Calculated properties

Compound & Symmetry & Functional & Bulk modulus [GPa] \\
\hline
GaAgLa2 & P4/mmm & r2SCAN meta-GGA & 54 \\
RhBaTeO6 & P312 & r2SCAN meta-GGA & 98 \\
C7H12N2O2 & P-1 & r2SCAN+rVV10 & 17 \\
SnAuPtPd & I-4m2 & r2SCAN meta-GGA & 168 \\